Calculated properties

- Rb6Au3BrCl2 (C2/m): r2SCAN+rVV10 Rb 4p orbital occupancy per atom 6.0, Rb 4p-band center vs. VBM (occupied states) -9.87 eV, Au 5d orbital occupancy per atom 10, Au 5d-band center vs. VBM (occupied states) -1.16 eV, Br 4p orbital occupancy per atom 5.8, Br 4p-band center vs. VBM (occupied states) -1.65 eV
- Y5FrTe8 (C2/m): r2SCAN+rVV10 Y 4d orbital occupancy per atom 1.8, Te 5s orbital occupancy per atom 1.7, Te 5s-band center vs. VBM (occupied states) -10.30 eV, Te 5p orbital occupancy per atom 4.7, Te 5p-band center vs. VBM (occupied states) -1.85 eV
- BaYAuSi3 (Fmmm): r2SCAN Ba 5p orbital occupancy per atom 6.0, occupied Ba 5p band centre relative to E_F -13.42 eV, Y 4d orbital occupancy per atom 2.1, occupied Y 4d band centre relative to E_F -2.32 eV, Au 5d orbital occupancy per atom 9.6, occupied Au 5d band centre relative to E_F -5.54 eV
- LiRb4F6 (Cc): r2SCAN Rb 4p orbital occupancy per atom 6.0, Rb 4p-band center vs. VBM (occupied states) -7.78 eV, F 2p orbital occupancy per atom 5.7, F 2p-band center vs. VBM (occupied states) -1.16 eV